1. Co₂AgCu (I4/mmm), (100) face, 3.6 Å thick: optB86b-vdW+SOC average DOS within approximately ±0.2 eV of the Fermi level 1.154 states/eV per atom, maximum local spin moment 1.830 μB, largest magnitude of the atomic orbital moment μL 0.123 μB
2. LiBa₄Ta₃O₁₂ (Im-3m), neutral H interstitial defect, vs. pure elements, 40 atoms/cell: PBEsol ΔEf 0.91 eV
3. LiBa₃Nb₂O₉ (P-3m1), neutral O monovacancy (next to 1 Li and 1 Nb), vs. pure elements, 30 atoms/cell: HSE06 (remark: doubtful: it includes the strain energy of another functional's geometry) ΔEf -2.33 eV
4. TaNb₄Ru₅ (P4/m), (110) face, 10.1 Å thick: PBEsol workfunction 4.17 eV
5. CaCu₆O₈ (Fm-3m), neutral H interstitial defect, 30-atom supercell: r2SCAN maximum host-atom displacement Δr_max 0.150 Å
6. Ba₂Pt₃PdGa₄ (C222), neutral Pd antisite on the Ga site (site 1 of 3), 30-atom supercell: WC average DOS within approximately ±0.4 eV of the Fermi level 0.503 states/eV per atom
7. ScNaV₂O₇ (C2): HSE06 mean bond length at the V site for 4-fold coordination 1.704 Å
8. Cu3Ag3O2 (P1): MACE-MPA-0 (machine-learned potential) polycrystalline shear wave velocity 1.781 km s⁻¹, Debye temperature ΘD from the average sound velocity 251.8 K
9. HfZr₃Ta₂N₆ (Cm), neutral Zr antisite on the Ta site (site 2 of 2), vs. pure elements, 36 atoms/cell: BEEF-vdW (remark: doubtful: it includes the strain energy of another functional's geometry) ΔEf -1.28 eV
10. B1 YS, (001) face, 13.6 Å thick: LDA specific surface energy 0.79 J/m2
11. Ni4GeSi (Pmn21): MACE-MPA-0 (machine-learned potential) formation energy -0.43 eV atom⁻¹
12. LaZnPO (P4/nmm), (100) surface, 10.0 Å film: r2SCAN+rVV10 ionization energy 4.01 eV